DFT results

At the DFT (r2SCAN) level, orthorhombic nickel monogermanide shows a density of states within about 0.4 eV of the Fermi energy of 0.318 states/eV per atom.